## TiBrI2 (Ama2), +1% uniaxial strain along [010]
HSE06+D3(BJ) results
remark: doubtful
computed VBM–CBM gap: 0.80 eV